First-principles data

CF2 adsorbed at the bare (100) facet of TaC, coverage 0.78 per nm², intact | vdW-DF2 (remark: at best metastable, as a reacted form is lower in r2SCAN+rVV10) | shortest C-Ta bond length between adsorbate and surface: 2.16 Å